Simulation summary

When an O atom (in a molecule with no bond to the surface; bonded to H and P; donating an H bond to O; one of 2 alike) of intact adsorbed BuPO3H2 on amorphous SiO$_2$ with 4.1 Si-CH$_3$ groups/nm² (surface coverage 0.69 nm⁻²) is calculated with r²SCAN ΔSCF on r²SCAN+rVV10 geometries (remark: its lab check passed, but had no case like this; one small patch, and a learned potential made the glass), the O 1s core-electron binding energy (CEBE) from the adsorbate-free substrate's vacuum level on a scale anchored to one measured line is 537.83 eV, the binding energy offset of the oxygen 1s photoemission peak from the substrate's own peak is 0.50 eV, the initial-state component of the O 1s binding energy shift with respect to the substrate line is 0.07 eV and the O 1s XPS shift due to final-state effects, measured from the substrate's own peak is 0.43 eV.